Crystal, Space group, Functional, Remark, Result
In4(P2S6)3, "P2_1/c, monoclinic", r2SCANh, -, E_form -0.51 eV atom⁻¹
Rb(H2SeO3)(HSeO3), "P2_12_12_1, orthorhombic", RPBE, -, E_form -0.94 eV atom⁻¹
ZrSe3, "P2_1/m, monoclinic", BLYP, "it relaxed far from the starting structure; of the electrons alone, at long wavelengths", index of refraction (n) 2.29; linear birefringence 1.20
Eu, "Im-3m, cubic", BLYP, in its own antiferromagnetic order, net spin moment 0.00 μB per atom